the [Ga(C5H7NO4)(H2O)3]⁺ cation in water (octahedral, singlet, ligand bound by 1 amine N and 2 carboxyl O; ligand, in any protonation state: L-glutamate) was studied in ωB97M-V/SMD//B3LYP-D4 with 12 explicit outer waters, where its net intrinsic atomic orbital charge of the outer-sphere water molecules equals 0.28 e.

An O atom (neighbours Zn at 1.98 Å (which has 4 O), Zn at 1.99 Å (4 O), Zn at 2.01 Å (4 O), In at 2.18 Å (3 O); 1.54 Å from the defect) at an O vacancy (charge 0; the missing O was bonded to 1 In, 1 Ga and 2 Zn; nearest metals In at 1.6 Å, Ga at 1.9 Å, Zn at 2.1 Å, Zn at 2.1 Å and Zn at 3.5 Å) in amorphous In-Ga-Zn oxide (In:Ga:Zn = 1:3:6) was studied in LAK with a full core hole on r2SCAN geometries (remark: such values missed their lab check; a learned potential made the glass), where its O K-edge absorption onset shift relative to the same atom without the defect equals -0.13 eV and its shift of the intensity-weighted mean energy of the O K-edge absorption vs. the same atom with the defect absent equals -0.13 eV.

The reaction O-SiH2(SiH3)* + O3 → O-SiH(SiH3)(OOOH)* (oxidant's insertion; following O-H* + Si3H8 → O-SiH2(SiH3)* + SiH4; the grafted Si is bonded to one O of the surface) on α-cristobalite SiO2(101) with 4.9 single Si-OH groups per nm² (1.63 nm² cell) was studied in RPBE//r2SCAN+rVV10 (remark: not checked against measurements), where its adsorption energy prior to reaction, negative for binding equals 0.08 eV, its product energy referenced to the separated reactants equals -2.79 eV and its energy of the product at the best site found, relative to the separated reactants equals -2.98 eV.

Within RPBE//r2SCAN+rVV10, the reaction La(SMe2)* + 3 Cl* → La vacancy + LaCl3(SMe2)(g) at a top La atom (originally bonded to 8 Cl) on LaCl3(10-10) (1.96 nm² cell) (remark: not checked against measurements) is found to have an energy required for desorption of the etch product of 1.76 eV.